amorphous InGaZnO4, H atom (neighbours Zn at 1.75 Å (which has 3 O), In at 2.10 Å (5 O); nearest O at 2.62 and 2.79 Å) at interstitial H (charge -1; as H on metal; nearest metals Zn at 1.7 Å, In at 2.1 Å, Zn at 2.9 Å, Ga at 3.0 Å and In at 3.2 Å) by LAK on r2SCAN geometries (remark: such values missed their lab check, which had only other elements; a learned potential made the glass; usually not the lowest form at this charge; includes a lasting rearrangement of the glass; the sign means little, as η is near 1) -> ²H C_Q 0.029 MHz, electric-field-gradient (EFG) asymmetry η 0.92
wurtzite zinc monoxide, zinc vacancy, charge +1, spin 3/2, about C3v symmetry, nucleus: O with 4 Zn at 1.95 to 1.98 Å, 3.04 Å from the atom with the most spin, mean of 6 alike by DFT-HSE06 -> ¹⁷O HFC principal value Aii (lowest in magnitude) 0.76 MHz, intermediate-magnitude principal value of the ¹⁷O hyperfine tensor 0.81 MHz, ¹⁷O A-tensor eigenvalue of largest magnitude -4.92 MHz, core-polarisation term of the isotropic ¹⁷O HFCC 1.57 MHz
oxygen vacancy near the a-HfO2/a-In2O3 interface, 1.3 Å into the amorphous In2O3 from interface 1, total charge +2, reaction: H in the O vacancy + H on a nearby anion → the vacancy + H2 by DFT-HSE06 (remark: one path at one site in one model; the reactants have a lower arrangement; not checked against measurements) -> forward reaction barrier 0.59 eV, EFS − EIS 0.34 eV
rhombohedral Pd3Pb2Se2 in R-3m, DFT-r2SCAN optimised crystal structure by DFT-PBEsol -> ballistic-limit conductance per cross-sectional area, current crossing the (0001) plane 0.240 ×10¹⁵ S/m², ballistic-limit conductance per cross-sectional area, current crossing the (10-10) plane 0.200 ×10¹⁵ S/m², ballistic-limit conductance per cross-sectional area, current crossing the (11-20) plane 0.195 ×10¹⁵ S/m², ballistic-limit conductance per cross-sectional area, current crossing the (10-11) plane 0.208 ×10¹⁵ S/m²
gas-phase reaction SeH(SiH3) → SeH + SiH3 by a collision-limit estimate on ωB97M(2)//PBE0-D3(BJ) (remark: not checked against measurements) -> log10 of an upper bound on the high-pressure rate constant in s⁻¹ at 200 °C -18.6, log10 of an upper bound on the high-pressure rate constant in s⁻¹ at 300 °C -12.4, log10 of an upper bound on the high-pressure rate constant in s⁻¹ at 400 °C -8.1
perovskite-type BaTiO3 in which zirconium replaces 1 of the titanium atoms in 8 formula units, cell relaxed at zero pressure by DFT (LDA) (remark: not checked against measurements) -> ΔEf w.r.t. 0.875 BaTiO3 + 0.125 BaZrO3 (both perovskite) 12.9 meV per formula unit
HfZrO4 in Pc, C on O's site next to F on O's site, an ordered alloy, in its lowest form at each charge by DD-r2SCAN (remark: not checked against measurements) -> relaxation volume for q = +1, EF at the VBM 7.0 Å3, relaxation volume in charge state +1 with the Fermi level at the conduction band minimum 9.2 Å3, strain derivative of the defect formation energy, dE_f/dε, for biaxial tension in the (001) plane, q = +1, EF at the VBM -85 meV/%, slope of defect formation energy vs. tensile strain, uniaxial stress along [100], charge +1, Fermi level at the valence band edge 25 meV/%
elementary step SiFCH3* + * → SiCH3* + F* on NiSi2(111) with Si termination by optB88-vdW//rev-vdW-DF2 (remark: the same calculation in rev-vdW-DF2 missed its lab check) -> energy barrier for the surface reaction from the adsorbed initial state 0.55 eV